Simulation summary

Q: What does r2SCAN+rVV10 give for the reaction CH3* + H* → CH4(g) (recombinative desorption) at two top atoms that face each other across a trough (Ge-CH3 and Ge-H) on otherwise hydrogen-terminated Si(110) surface (in-plane supercell area 1.25 nm²) (remark: a state with two lone dangling bonds may have a lower, spin-polarized form)?
A: The zero-point vibrational energy (ZPVE) correction to the reaction energy for forming the separated products is 0.01 eV.

Task: estimate the r2SCAN+rVV10 result for the reaction O-H* + O-SnCl3* → (O)2SnCl2* + HCl (later ligand exchange; following O-H* + SnCl4 → O-SnCl3* + HCl; the grafted Sn is bonded to one O and one OH of the surface) on a-SiO$_2$ surface, OH coverage 4.1 nm⁻² (in-plane supercell area 1.45 nm²) (remark: this method missed its lab check on barriers; one patch of a glass that a learned potential made).
Answer: activation energy barrier (E$_a$) 0.91 eV, activation energy of the reverse reaction starting from the adsorbed products 0.34 eV and E$_a$,overall incl. desorption (largest energy increase from any state to a later one) 0.98 eV

Task: estimate the ωB97M-V//ωB97X-D3(BJ) result for the gas-phase ion-pair formation e⁻ + Ru(vtms)(CO)3 → Ru(vtms)(CO)2⁻ + CO⁺ + e⁻ (vtms: vinyltrimethylsilane) (remark: not checked against measurements).
Answer: thermodynamic energy threshold E$_{thr}$ at 0 K 14.05 eV

Task: estimate the PW6B95-D3(BJ)//ωB97X-D3(BJ) result for the metathesis reaction RhCl(PF₃)₂ + SiH(CH₃)₃ → RhH(PF₃)₂ + SiCl(CH₃)₃ in the gas phase (remark: not checked against measurements; one step's saddle wasn't found in DFT).
Answer: enthalpy of the singlet transition state for step 2 of 2 relative to the separated reactants at 298 K -64.2 kJ/mol

Task: estimate the GGA-PBEsol result for a substitutional hydrogen impurity at the antimony site in aluminum antimonide (AlSb) (neutral charge state, relaxed off-site H, interstitial-vacancy-like configuration) (remark: rough, as an atom is too loosely held to be harmonic).
Answer: minimum principal value of the onsite force-constant tensor Φ$_{ii}$ of the hydrogen atom 0.6 eV/Å², on-site IFC of H (intermediate axis) 0.7 eV/Å² and on-site force constant of H along the stiffest direction 10.2 eV/Å²

Task: estimate the transition-state theory on HSE06//r2SCAN+rVV10 with r2SCAN+rVV10's prefactor result for an isolated Cl adatom on a 1T-PtSe$_2$ monolayer (remark: the same calculation in r2SCAN+rVV10 missed its lab check on barriers).
Answer: hopping rate per path in the easiest direction at 25 °C 82000 s⁻¹, hopping rate per path in the easiest direction at 100 °C 2.6e+06 s⁻¹, hopping rate per path in the easiest direction at 250 °C 1.3e+08 s⁻¹ and hopping rate per path in the easiest direction at 400 °C 1.2e+09 s⁻¹

Task: estimate the ωB97X-D3(BJ) result for the gas-phase formation of NbClF$_4$ and SiF(CH$_3$)$_3$ from NbF$_5$ and SiCl(CH$_3$)$_3$ via ligand exchange.
Answer: entropy change of the reaction at 298 K and 1 bar 9.1 J/(mol K) and zero-point energy correction to the reaction enthalpy -0.1 kJ/mol

Task: estimate the B3LYP-D4/C-PCM result for the second transition state in the aqueous cleavage of the Si-P bond of SiH2(OH)-PH2 (a cluster model of phosphorus-doped silicon) by water (helped by H3PO4) (3 further explicit waters, etchant at 1 mol/L, associative path; at this point: Si-O forms).
Answer: internuclear distance of the scissile Si–P bond to the leaving group 2.330 Å, imag. freq. (abs. value) 54 cm-1, d(Si–O) of the forming bond 3.143 Å and angle between the forming bond and the leaving-group bond 176 deg

Q: What does HSE06 at r2SCAN's lattice give for the complex formed by a substitutional zirconium impurity at the hafnium site and a substitutional silicon impurity at the hafnium site in ferroelectric orthorhombic hafnium oxide (charge 0, C1 symmetry, atom: the defect's Si, with 5 O as neighbours)?
A: The Einstein wavenumber ν̃_E in the stiffest direction with the remaining atoms held fixed is 511 cm-1.

Task: estimate the r2SCAN+rVV10 result for perovskite (CaTiO$_3$)_8 containing 6 Ca-site Ba and 6 Ti-site Zr (single SQS, zero stress, space group P1, pseudocubic axes with a ≤ b ≤ c) (remark: not checked against measurements; the perovskite cell's tilts and polarity may come from its cation order).
Answer: maximum absolute deviation of the lattice angles α, β, γ from 90° 0.1 deg

Q: What does CCSD(T)//ωB97X-D3(BJ) give for gaseous NI2 (name: nitrogen diiodide) (remark: not checked against measurements; this method's vertical and adiabatic electronic energies are in an impossible order, so at least one is poor)?
A: The vertical IE is 8.71 eV.

Q: What does binary-encounter-Bethe (BEB) theory on G0W0 levels//ωB97X-D3(BJ) give for gaseous AsFCl (name: chlorofluoroarsenic) (remark: this method missed its lab check)?
A: The maximum total ionisation cross section by electron impact is 7.98 Å².

Task: estimate the HSE06 ΔSCF on r2SCAN geometries result for the complex formed by a missing titanium atom and a substitutional fluorine impurity at the oxygen site in antiferrodistortive strontium titanate (charge -3, on the O site with 2 Ti at 1.96 Å and 4 Sr at 2.67 to 2.85 Å, atom: Sr with 1 F at 2.54 Å and 11 O at 2.63 to 3.01 Å, 2.5 Å from the defect) (remark: such values missed their lab check, which had only other elements).
Answer: Sr 3d XPS chemical shift relative to the defect-free host 0.18 eV

Q: What does one-shot HSE06 on r2SCAN+rVV10 orbitals and geometries give for a free-standing (-111) film of 6 cation layers cut from monoclinic (P21/c) ZrO2 (with 2 H2O taken up on each face, doped with 1 Si for Zr per 44 Å² cell, dopants in the middle layers) (remark: not checked against measurements; sensitive to the arrangement of H; the k-mesh can miss a band edge)?
A: The ionization energy of the surface with the higher vacuum level is 7.42 eV, the ionization potential (IP) at the face with the lower vacuum level is 6.96 eV, the EA (higher-vacuum-level surface) is 2.19 eV, the E$_{EA}$ on the low-vacuum-level side of the slab is 1.73 eV and the calculated bandgap (counting any surface states) is 5.23 eV.

Q: What does r2SCAN+rVV10//rev-vdW-DF2 give for the reaction NH3* → NH2* + H* on Ru(10-15) precovered with 1.8 (EtCp) per nm² (1.69 nm² cell) (remark: not checked against measurements)?
A: The reaction energy E$_{rxn}$, non-interacting separate adsorbates is -0.96 eV.

Task: estimate the ωB97X-D3(BJ) result for the protonolysis reaction RhCl(CO)$_2$(g) + CH$_3$OH(g) → Rh(CH$_3$O)(CO)$_2$(g) + HCl(g).
Answer: entropy change of the reaction at 298 K and 1 bar -15.1 J/(mol K)

Q: What does DD-PBE0 give for O interstitial in amorphous Ga$_2$O$_3$ (site whose q = 0 relaxed structure is a peroxide, Ga–O distances 1.97 and 1.98 Å to one O and 1.94 and 1.95 Å to its partner, n-type limit with E$_F$ at the CBM, ½O$_2$ reservoir) (remark: a learned potential made the glass; not checked against measurements, and a related check on crystals missed; one site in one model; includes a lasting rearrangement of the glass)?
A: The formation energy of the defect in the -2 charge state is -3.44 eV.

Q: What does r2SCAN+rVV10 give for S at the O site near the interface of a-HfO$_2$ on ML MoS$_2$ (3-coordinated site (all Hf) in amorphous HfO$_2$, 5.5 Å away from interface 2) (remark: one site in one model; a metastable level in HSE06; the same calculation in HSE06 missed its lab check)?
A: The (+1/0) charge transition level above the VBM of monolayer MoS$_2$ is 0.96 eV.

Task: estimate the PBEsol on rescaled r2SCAN geometries result for the bound O–vacancy pair, with the vacancy on the Ti site, in titanium silicon carbide (Ti$_3$SiC$_2$) (P6$_3$/mmc) (O at V_Ti, lowest-energy of the inequivalent Ti sites, CN = 3 Ti, one Si shifted from its own sublattice to an Ti site, E$_f$ of V_Ti included, μ_O from H$_2$O releasing H$_2$, μ_Ti from pure Ti) (remark: not checked against measurements).
Answer: solution energy without ZPE correction 3.74 eV and solution energy including r2SCAN zero-point energy 3.53 eV

Q: What does TASK give for interstitial C near the interface of Al2O3 on 4H-SiC(0001) (1.0 Å into the amorphous Al2O3 from interface 1, the Si face, (0001), of 4H-SiC against Al2O3, bonded to 1 O + 1 Si at charge +2, bonded to 1 Al + 1 H + 1 O + 1 Si at charge -2) (remark: one site in one model; includes a wider rearrangement of the stack; the defect moves or rebonds away from this site; the same calculation in HSE06 missed its lab check)?
A: The 0/-1 trap level above the valence band edge of 4H-SiC is 2.07 eV.

Q: What does LAK on r2SCAN geometries give for an O atom (bonded to 4 Zn; 3.87 Å from the defect) at interstitial H (charge +1; as a hydroxyl; nearest metals Zn at 2.5 Å, Ga at 2.5 Å, Zn at 2.5 Å, Zn at 2.6 Å and Zn at 2.7 Å) in amorphous gallium-zinc oxide (1:5 Ga:Zn) (remark: such values missed their lab check; a learned potential made the glass)?
A: The C_Q (e²qQ/h) of ¹⁷O is -1.97 MHz.

Q: What does ωB97M-V/SMD//B3LYP-D4 with no outer waters give for [Ce(H$_2$O)$_8$]³⁺(aq) + H$_2$P$_2$O$_7$²⁻(aq) ⇌ [Ce(H$_2$P$_2$O$_7$)(H$_2$O)$_7$]⁺(aq) + H$_2$O (ligand, in any protonation state: pyrophosphate) (remark: this method missed its lab check; the method's mean absolute error on like measurements is 9.3 log units)?
A: The common logarithm of the equilibrium binding constant at 25 °C is 14.3 and the standard free energy of reaction (ΔG°_r, 25 °C) is -81.6 kJ/mol.

Task: estimate the rev-vdW-DF2 result for the band of the torsion of CH3 bonded to N (one mode per cell) at the reacting site after the step SiMe3(NMe2) → SiMe3* + NMe2* on clean Al(111) surface (1.1 nm² per periodic cell) (remark: such values missed their lab check in r2SCAN+rVV10; the product may have lower forms).
Answer: harm. freq. 290 cm-1

Q: What does LAK ΔSCF on r2SCAN geometries give for an O atom (neighbours In at 2.14 Å (which has 5 O), In at 2.19 Å (5 O), In at 2.31 Å (4 O), In at 2.54 Å (6 O); 2.1 Å from the defect) at an O vacancy (charge 0; the missing O was bonded to 3 In; nearest metals In at 1.9 Å, In at 2.0 Å, In at 2.5 Å, Zn at 3.0 Å and Zn at 3.1 Å) in amorphous indium-zinc oxide (2:1 In:Zn) (remark: not checked against measurements; a learned potential made the glass)?
A: The ΔE$_B$(O 1s) with respect to the pristine-film O average is 0.09 eV.